Calculated properties

## stannite-type ZnCu2GeS4, Mo-on-Zn substitution (Mo_Zn), 1 in every 5 substituted
PBEsol+SOC results
remark: doubtful: the moment doesn't fit the electron count, so bands are partly filled on this k-mesh
total spin magnetic moment of the cell: 1.857 μB
maximum local spin moment: 0.931 μB
highest atom-resolved orbital moment m_L in absolute value: 0.069 μB